Al5Ru6Si (Cmmm) by r2SCAN => distance between the nearest ruthenium and silicon atoms 2.52 Å, distance between the nearest ruthenium and aluminum atoms 2.54 Å
CrScK2S4 (P2/m) by r2SCAN => distance between the nearest chromium and sulfur atoms 2.49 Å, distance between the nearest scandium and sulfur atoms 2.59 Å, distance between the nearest potassium and sulfur atoms 3.08 Å
HfNbRu2 (P4/mmm) by r2SCAN => distance between the nearest hafnium and ruthenium atoms 2.77 Å, distance between the nearest niobium and ruthenium atoms 2.77 Å
AgAu2AlTe4 (I-42m) by r2SCAN+rVV10 => distance between the nearest aluminum and tellurium atoms 2.63 Å, distance between the nearest gold and tellurium atoms 2.69 Å, distance between the nearest silver and tellurium atoms 2.73 Å
FrTlSb (C2/m) by r2SCAN+rVV10 => dNN(Sb–Sb) 2.87 Å, distance between the nearest thallium and antimony atoms 3.13 Å, distance between the nearest francium and thallium atoms 3.83 Å
K2SCl4 (I4/mmm) by r2SCAN+rVV10 => distance between the nearest sulfur and chlorine atoms 2.36 Å, distance between the nearest potassium and chlorine atoms 3.19 Å
FeTlBr3 (Pnma) by r2SCAN+U+rVV10 => distance between the nearest iron and bromine atoms 2.53 Å, distance between the nearest thallium and bromine atoms 3.33 Å
Hf2YB6 (P6/mmm) by r2SCAN => dNN(B–B) 1.79 Å, distance between the nearest hafnium and boron atoms 2.56 Å, distance between the nearest yttrium and boron atoms 2.59 Å